Computed values

Crystal; Method; d_min(Al_ads-Al_surf) [Å]; Smallest bond length between F of the adsorbate and Al of the surface [Å]; Internal Al-C bond length of the adsorbate [Å]; Longest carbon-carbon bond length in the adsorbate [Å]; Internal Al-F bond length of the adsorbate [Å]
Al(CH3CH(CH2)CH3)F adsorbed on Al-terminated NiAl(100); rev-vdW-DF2; 2.70; 1.83; 1.98; 1.54; 1.90